## cubic Rb2LiScCl6 in Fm-3m
derived from HSE06, and from the Bethe-Salpeter equation (on r2SCAN's bands, from G0W0's gap), with any spin-orbit correction results
excitation energy of the lowest optically active exciton, including any spin-orbit correction: 5.88 eV

## trigonal Ba6PtAg in P-31c, (20-21) slab
r2SCAN meta-GGA results
surface energy γ: 0.4 J/m2

## tetragonal Pd2InO4 in I41/a
r2SCAN meta-GGA results
remark: without scattering by electrons; metallic, and in good metals electrons carry most of the heat; the lattice part leaves out scattering by electrons, so may be too high
lattice contribution to the thermal conductivity along a at 300 K (Boltzmann transport, r2SCAN functional): 7.07 W/m·K
b-axis κl at T = 300 K obtained by solving the BTE with the r²SCAN functional: 7.07 W/m·K
lattice thermal conductivity along the c axis at 300 K (BTE, r2SCAN): 4.82 W/m·K
average lattice thermal conductivity κL at 300 K without isotope scattering (Boltzmann transport equation, r2SCAN): 6.43 W/m·K
highest principal lattice thermal conductivity (LTC) at 300 K from an r2SCAN phonon BTE calculation: 7.07 W/m·K

## orthorhombic NiPdTe in Pnma, (100) slab, no spin
r2SCAN meta-GGA results
surface energy γ: 0.8 J/m2

## orthorhombic ScPtSi in Pnma, (210) slab
r2SCAN meta-GGA results
surface energy γ: 1.7 J/m2

## tetragonal Al2SnTe in I-42d
r2SCAN meta-GGA results
ρ: 4.11 g/cm³
energy above the lowest-energy combination of other phases: 78 meV atom⁻¹
E_coh per atom: 3.33 eV atom⁻¹

## orthorhombic PbGa2O4 in Ama2
r2SCAN meta-GGA results
bulk modulus B0: 67 GPa

## Cd4SeS3 in R3m
HSE06 hybrid DFT results
ΔEf: -0.8 eV atom⁻¹

## tetragonal BaCdAsH in P4/nmm
r2SCAN+rVV10 results
magnetization M: 0.0 Bohr magnetons per atom

## Ni6GaAs in P4/mmm
r2SCAN meta-GGA results
ΔEf: -0.2 eV atom⁻¹

## tetragonal Ag2BeSiS4 in I-4
HSE06 with independent particles results
Vd (HSE06 bands): 19.6
ion-clamped IPA dielectric constant computed on HSE06 bands: 5.47
HSE06 absorption coefficient at 248 nm: 36.09 per μm

## double perovskite Ba2MgWO6 in Fm-3m
r2SCAN0 results
theoretical VBM–CBM gap: 5.5 eV

## rhombohedral Bi2AsSe in R-3m
r2SCAN+rVV10 results
ρ: 8.74 g/cm³
energy above the lowest-energy combination of other phases: 96 meV atom⁻¹
E_coh per atom: 2.81 eV atom⁻¹
density of states at the Fermi level: 0.477 per eV per atom

## tetragonal Ni4Zn3Si in P4/mmm
r2SCAN meta-GGA results
ΔEf: -0.3 eV atom⁻¹

## R-niobia
r2SCAN meta-GGA results
lattice contribution to the thermal conductivity along a at 300 K (Boltzmann transport, r2SCAN functional): 7.01 W/m·K
b-axis κl at T = 300 K obtained by solving the BTE with the r²SCAN functional: 10.66 W/m·K
lattice thermal conductivity along the c axis at 300 K (BTE, r2SCAN): 10.44 W/m·K
phonon mean-free-path at a normalised accumulated thermal conductivity of 0.5 at 300 K (Peierls–Boltzmann equation, r²SCAN): 22.5 nm
average lattice thermal conductivity κL at 300 K without isotope scattering (Boltzmann transport equation, r2SCAN): 9.38 W/m·K
4ph scattering rate Γ_4ph normalised by the total rate for heat-carrying modes at 300 K (BTE with r2SCAN force constants): 9.4 %
measured: Nb2O5 (amorphous): thermal conductivity = 1 W/(m K) (film, 298 K, before heating, picosecond thermoreflectance)

## monoclinic ordered SnTe0.5S0.5 in Pm, (110) slab
r2SCAN+rVV10 results
surface energy γ: 0.3 J/m2

## orthorhombic LuNb2B4 in Immm
r2SCAN meta-GGA results
ω_log (r2SCAN): 36.8 meV
twice the first moment of the Eliashberg function α²F(ω) in r2SCAN: 612 meV²

## tetragonal LaZrRh in P4/nmm
r2SCAN+D4 results
largest principal value of the plasma frequency tensor: 4.76 eV
resistivity × mean free path (ρλ): 11.7 10⁻¹⁶ Ω m²
ρλ along the best axis: 10.8 10⁻¹⁶ Ω m²
(ρλ)_max (worst axis): 12.1 10⁻¹⁶ Ω m²

## cubic Sc6In2O in Fm-3m, (100) slab
r2SCAN meta-GGA results
surface energy γ: 1.3 J/m2

## orthorhombic GdZn2 in Imma
r2SCAN meta-GGA results
ΔEf: -0.4 eV atom⁻¹

## hexagonal Ba3NiIr2O9 in P63/mmc, double counting: following, kelvin: 600
r2SCAN+DMFT at 600 K, paramagnetic results
paramagnetic DMFT band gap: 0.0 eV
largest PM-state long-lived site magnetic moment along one axis calculated with DMFT: 1.80 Bohr magnetons
largest instantaneous local magnetic moment along one axis from DMFT: 1.86 Bohr magnetons

## Al2BiSb in I-42d
HSE06 hybrid DFT results
theoretical VBM–CBM gap: 1.3 eV

## stannite-type CuZn2InSe4
a thermal average over PBEsol's bands (fitted to HSE06's) results
HSE06 conductivity effective mass of electrons: 0.125 m0

## cubic La2InTe in Fm-3m, (211) slab
r2SCAN meta-GGA results
E_vac − EF: 3.1 eV

## rhombohedral ordered GaSb0.75As0.25 in R3m
r2SCAN+rVV10 results
rigidity modulus: 36 GPa
modulus of elasticity in tension: 91 GPa

## In11Se16 in P-4m2
r2SCAN meta-GGA results
average interband ε2 from 800 to 2500 nm: 1.3
mean absorption cross section per unit volume of a small sphere in water at wavelengths from 700 to 1350 nm: 0.7 μm² per μm³
mean absorption cross section per unit volume of a small sphere in water at wavelengths from 400 to 700 nm: 4.1 μm² per μm³

## Mg2SnS4 in Pnma
HSE06 hybrid DFT results
ΔEf: -1.1 eV atom⁻¹

## double perovskite Sr2NdBiO6
r2SCAN meta-GGA results
ρ: 6.65 g/cm³
energy above the lowest-energy combination of other phases: -25 meV atom⁻¹

## rhombohedral ordered Hg0.5Zn0.5S in R3m
r2SCAN meta-GGA results
rigidity modulus: 22 GPa
modulus of elasticity in tension: 59 GPa

## orthorhombic bismuth orthotantalate
r2SCAN+rVV10 results
ρ: 9.19 g/cm³
energy above the lowest-energy combination of other phases: -32 meV atom⁻¹
E_coh per atom: 6.19 eV atom⁻¹
measured: BiTaO4 (phase not stated): density = 9.149 g/cm³ (from XRD lattice parameters)

## trigonal NbV5 in P-3m1
r2SCAN meta-GGA results
magnetization M: 0.0 Bohr magnetons per atom

## α-germanium(II) sulfide
AMSET without the carriers' screening of phonons (r2SCAN's bands fitted to HSE06's, with spin-orbit coupling) results
electron mobility at 300 K (AMSET): 73 cm2/V·s
AMSET-calculated power factor (PF) at 300 K, maximised over electron concentration: 25.2 μW/(cm K²)
n-type Seebeck coefficient S (10¹⁹ cm⁻³, 300 K, AMSET): -360 μV/K
maximum figure of merit zT under electron doping at 300 K using an assumed lattice thermal conductivity: 0.52
AMSET electron mobility along the second-best axis at 300 K: 72 cm2/V·s
intrinsic electron–polar-phonon scattering rate at 300 K: 42.1 per ps